Simulation summary

According to PBEsol on r²SCAN+rVV10 geometries, a vacuum-separated ZrO2 (100) slab containing 6 cation planes and constructed from the non-centrosymmetric orthorhombic structure (space group Pca2_1) (polar axis c, 1×2 cell, bare, doped with 1 Y for Zr and 1 interstitial H per 51 Å² cell, dopants in the middle layers) (remark: not checked against measurements; the doped film is only metastable) has an E_sol relative to bixbyite Y2O3 and H2O (taken up) and monoclinic ZrO2 (given off) of 0.183 eV per Y and an absolute difference in vacuum-level step between the doped and undoped films of 0.33 eV.
According to r²SCAN+rVV10, a vacuum-separated HfO2 (001) slab containing 6 cation planes and constructed from the non-centrosymmetric orthorhombic structure (space group Pca2_1) (polar axis c, 1×2 cell, with 2 × (OH⁻ added on the positive face and H⁺ added on the negative face), doped with 1 Y for Hf and 1 interstitial H per 52 Å² cell, dopants in the middle layers) (remark: not checked against measurements; includes a rearrangement of a face) has an E_sol relative to bixbyite Y2O3 and H2O (taken up) and monoclinic HfO2 (given off) of -0.224 eV per Y.